half-Heusler BiCuMg by hybrid DFT (HSE06) -> min. optical phonon freq. at Γ (imag. as negative) 139.7 cm^-1
Ba$_2$HfP$_4$Rh$_2$Ti (C222, #21) by hybrid DFT (HSE06) -> density of states within about 0.4 eV of the Fermi energy 0.317 states/eV per atom, G$_{VRH}$ 30.48 GPa, Young's modulus (Voigt–Reuss–Hill average) 81.09 GPa, highest phonon frequency at q = 0 for the cell used in the calculation 365.5 cm^-1, mixing energy relative to BaTiRhP$_2$ and BaHfRhP$_2$ in the I$\bar{4}$m2 structure 6.906 meV atom⁻¹, ν$_H$ 0.330